First-principles data

Task: estimate the r²SCAN molecular dynamics result for the recoil ejection of TiO from the surface of initially clean TiN(100) with 2.8 O atoms added per nm² (whole TiO group kicked along the outward surface normal, 5 Ti–N bonds to the surface, group's Ti atom 1.65 Å below the topmost atom, 0.71 nm² cell, 0 K) (remark: not checked against measurements).
Answer: outward translational energy of desorbed TiO (estimated, 7.482 eV recoil) 0.03 eV, outward translational energy of desorbed TiO (estimated, 7.894 eV recoil) 0.38 eV and outward translational energy of desorbed TiO (estimated, 10.69 eV recoil) 3.11 eV

Task: estimate the r²SCAN+rVV10 result for SiI4 adsorbate on the (101) surface of α-cristobalite SiO2 bearing 2.4 Me3SiO– and 2.4 OH groups per nm² (undissociated, 0.61 molecules/nm²) (remark: distant slab atoms move, so it may depend on the cell's size; one of several forms of this termination).
Answer: adsorbate charge state from Bader charge analysis (net charge, electron gain negative) 0.06 e and vacuum energy level shift on adsorption 0.12 eV

Q: What does HSE06 on r²SCAN geometries give for an O atom (bonded to 2 In and 1 Zn at 1.92 to 2.16 Å) in amorphous In-Ga-Zn oxide (In:Ga:Zn = 4:2:3) (defect-free, quenched sample 6) (remark: such values missed their lab check; a learned potential made the glass)?
A: The C_Q (e²qQ/h) of ¹⁷O is 5.30 MHz.

Task: estimate the DFT-PBEsol result for wurtzite AlN alloyed with In at 8.33% of the cation sites (film orientation (0001), -1% biaxial strain, single quasi-random Al44In4N48 supercell, mono-domain) (remark: not checked against measurements).
Answer: C11 375 GPa, C12 146 GPa, C13 107 GPa, C33 372 GPa and C44 99 GPa

Task: estimate the LAK result for an O vacancy in a stack of orthorhombic Hf0.5Zr0.5O2 between W(001) electrodes (site bound to 1 Hf and 2 Zr in the o-Hf0.5Zr0.5O2 layer, 4.0 Å away from the electrode's terminating plane at interface 2, defect density 7.5 × 10¹³ cm⁻²) (remark: one site in one model; unstable Bader basins).
Answer: number of electrons the electrode gains from the defect, from Bader analysis -0.01

Task: estimate the HSE06 (partly with r²SCAN force constants) + T-matrix and Boltzmann transport result for Cu on Ga's site in zinc-blende GaAs in F-43m (charge -2, no free-carrier scattering, 1e20 defects/cm³, 300 K, relaxation-time approximation) (remark: the same calculation in r2SCAN missed its lab check on dopants that give free carriers; the defect's scattering is probably a little low; the change in the bonds probably reaches beyond the atoms calculated).
Answer: phonon frequency at 50% thermal conductivity accumulation 1.6 THz and phonon mean free path Λ corresponding to a normalized cumulative thermal conductivity of 50% 230 nm

Task: estimate the scalar-relativistic r²SCAN result for a free pair of neutral potassium and palladium atoms (lowest-lying state found, unrestricted orbitals).
Answer: N↑ − N↓ at 0.6 Å separation 1, N↑ − N↓ at 0.7 Å separation 1, N↑ − N↓ at 0.8 Å separation 1, N↑ − N↓ at 0.9 Å separation 1, N↑ − N↓ at 1 Å separation 1 and N↑ − N↓ at 1.1 Å separation 1

Q: What does optB88-vdW//r²SCAN+rVV10 give for the reaction MoO2Cl2 → MoO2Cl* + Cl* at a full inhibitor layer of bis(dimethylamino)dimethylsilane (bound by SiMe2(NMe2)2 → SiC6H17N2* + ½ H2; 1.9 per nm²), less one molecule per cell, on bare Ru(0001) (1.57 nm² cell) (remark: not checked against measurements)?
A: The reaction energy before product desorption, relative to the separated reactants is -3.76 eV.

Task: estimate the rev-vdW-DF2 result for the band of the wag of CH2 bonded to C and N (mixed with the umbrella of CH3 bonded to C; 3 modes per cell) at the reacting site after the step O-H* + Hf(NEtMe)4 → O-Hf(NEtMe)3* + HNEtMe on (2×1)-reconstructed Si(100) surface with each dimer capped by one OH and one H and all OH on the same side of the row (slab model with a cell area of 1.2 nm²) (remark: not checked against measurements; the product may have lower forms).
Answer: IR band intensity per simulation cell (electric field along the surface normal) 5.4 km/mol

Task: estimate the PBE0-D3(BJ)//ωB97X-D3(BJ) result for the gas-phase dissociative ionization e⁻ + HfCpH2 → HfCpH⁺ + H + 2 e⁻ (remark: not checked against measurements).
Answer: thermochemical threshold at 0 K 9.15 eV

Q: What does r²SCAN+rVV10 give for polar orthorhombic (Pca21) ZrO2 with Ca on 3.12% of the cation sites and compensating vacancies on 1.56% of the O sites ((001) film at -2% biaxial strain, one quasi-random Zr31CaO63 cell, uniform polarization reversal with the polar and spacer layers swapping roles)?
A: The transition-state volume per cation is 33.17 Å³ and the calculated bandgap energy (at the transition state) is 4.12 eV.

Q: What does r²SCAN+rVV10 give for the reaction O-H* + SiH4 → O-SiH3* + H2 on amorphous Al2O3 with 7.2 OH per nm² (1.11 nm² cell) (remark: not checked against measurements; one patch of a glass that a learned potential made; other bonds change too; the slab has a lower form)?
A: The reaction energy before product desorption, relative to the separated reactants is -0.75 eV, the energy of the separated products relative to the separated reactants is -0.61 eV and the ΔE_des (gaseous product) is 0.14 eV.

Q: What does r²SCAN+rVV10//rev-vdW-DF2 give for the reaction SiCl3CH3* → CH3* + SiCl3* on Si-terminated tetragonal WSi2(112) (remark: the same calculation in rev-vdW-DF2 missed its lab check; only an estimate, as no saddle converged)?
A: The Ea from the adsorbed reactant is 2.18 eV and the transition-state energy referenced to the vapour-phase reactant is 1.72 eV.

Q: What does B2GP-PLYP-D3(BJ)//ωB97X-D3(BJ) give for the gas-phase dissociative electron attachment e⁻ + GaMe2(OPh) → GaMe2 + OPh⁻ (remark: not checked against measurements)?
A: The thermochemical threshold at 0 K is 1.33 eV.

Task: estimate the B2GP-PLYP-D3(BJ)//ωB97X-D3(BJ) result for gaseous SnH2(PH3) (name: dihydrido(phosphine)tin) (remark: not checked against measurements).
Answer: vertical ionisation energy (VIE) 8.01 eV, adiabatic IP 7.44 eV, adiabatic electron affinity for forming the anion as weakly bound fragments 0.56 eV and VDE of the anionic complex of weakly interacting fragments 1.23 eV

Task: estimate the r²SCAN+rVV10 result for a single K atom on free-standing graphene with a divacancy whose rim is decorated with one H on each of its 4 atoms (adsorbed state, relaxed).
Answer: net Bader charge of K 0.91 e and shortest K–C distance d_min 2.86 Å